Crystal; Space group; System; Functional; Remark; Initial-state term of ΔE_B(Au 4f) (reference: Au on the Hf site, defect charge -3) [eV]
ordered Hf₀.₅Zr₀.₅O₂; Pc, No. 7; gold at the hafnium position, polar orthorhombic phase, Hf and Zr in alternate (001) planes, charge +1, atom: Au with 6 O at 2.00 to 2.09 Å, part of the defect; r2SCAN ΔSCF; "such values missed their lab check, which had only other elements; the frozen core may make Au's shifts too large"; 5.85